Calculated properties

crystal & space group & case & functional & reaction energy for hydrolysis to H$_2$S [eV per H₂O] \\
\hline
Ta$_{17}$Se$_3$S$_4$ & No. 12 & anion: S & r²SCAN+rVV10 & -1.22 \\
LiBiS$_2$ & No. 67 & anion: S & r²SCAN+rVV10 & -0.04 \\
BiTi6S13Cl & R3 & anion: S & HSE06+D3 & -0.21 \\
tin(II) sulfide (SnS) & No. 62 & anion: S & HSE06+D3 & 0.42 \\
LuV$_6$S$_8$ & No. 10 & anion: S & r²SCAN & -1.03 \\
copper thiophosphate (Cu$_3$PS$_4$) & No. 31 & anion: S & r²SCAN+rVV10 & -0.24 \\
Ta$_7$Se$_2$S & No. 8 & anion: S & r²SCAN+rVV10 & -1.18 \\